Calculated properties

- wurtzite AlN (space group P63mc), Hf on Al's site next to Ti on Al's site, charge +1, spin 1/2, about Cs symmetry, nucleus: N with 3 Al at 1.88 to 1.93 Å, 1 Ti at 2.04 Å and 1 Hf at 2.90 Å, 2.04 Å from the atom with the most spin: r2SCAN on HSE06 geometries (remark: in a test radical the isotropic part was over 25% off the all-electron value) isotropic ¹⁴N hyperfine coupling a -0.23 MHz, axial ¹⁴N hyperfine coupling b (A∥ = a + 2b) 1.92 MHz
- GaN (gallium nitride), complex formed by a Ca substitutional on Ga and F at an interstitial site, charge -1, spin 1/2, about C1 symmetry, nucleus: N with 4 Ga at 1.94 to 1.96 Å, 2.72 Å from the atom with the most spin: r2SCAN on HSE06 geometries (remark: in a test radical the isotropic part was over 25% off the all-electron value) isotropic ¹⁴N hyperfine coupling a 15.1 MHz, axial ¹⁴N hyperfine coupling b (A∥ = a + 2b) 5.65 MHz
- c-boron nitride, complex formed by a B-site vacancy and H at an interstitial site, charge 0, spin 1, about C3v symmetry, nucleus: N with 4 B at 1.56 to 1.58 Å, 2.46 Å from the atom with the most spin, mean of 6 alike: DD-PBE0 on HSE06 geometries isotropic ¹⁴N hyperfine coupling a 2.97 MHz, axial ¹⁴N hyperfine coupling b (A∥ = a + 2b) 1.24 MHz, quadrupole coupling eQVzz/h of ¹⁴N 0.22 MHz, net spin on the atom (in its Voronoi cell) 0.038 electrons